CoPd (space group P-3m1) by PBE -> Drude plasma frequency for light polarized along c 5.007 eV, direction-averaged resistivity scaling figure of merit (ρ0λ) 7.774 10⁻¹⁶ Ω m², ab-plane ρ × λ 6.659 10⁻¹⁶ Ω m², ρ0 × λ (∥ c) 11.68 10⁻¹⁶ Ω m²
PtRhCo2 (space group R-3m) by PBE -> Drude plasma frequency for light polarized along c 4.808 eV, direction-averaged resistivity scaling figure of merit (ρ0λ) 5.789 10⁻¹⁶ Ω m², ab-plane ρ × λ 4.930 10⁻¹⁶ Ω m², ρ0 × λ (∥ c) 8.883 10⁻¹⁶ Ω m²